First-principles data

Compound, System, Method, Remark, O K-edge absorption intensity at the top of peak 1 of 3 (as a cross section) [Mb], σ_abs at O K-edge peak 2 of 3 [Mb], O K-edge XANES peak cross-section (peak 3 of 3) [Mb]
amorphous Ga-Zn oxide (Ga:Zn = 1:5), "O atom (neighbours Zn at 1.96 Å (which has 4 O), Zn at 1.99 Å (3 O), Zn at 2.06 Å (4 O), Zn at 2.10 Å (5 O); 2.49 Å from the defect) at an O vacancy (charge 0; the missing O was bonded to 1 Ga and 2 Zn; nearest metals Zn at 1.6 Å, Zn at 1.6 Å, Ga at 1.6 Å, Zn at 3.2 Å and Zn at 3.4 Å), 1 eV broadening, energy scale calibrated to ZnO's measured peak", LAK with a full core hole on r2SCAN geometries, not checked against measurements; a learned potential made the glass, 1.09, 0.57, 0.58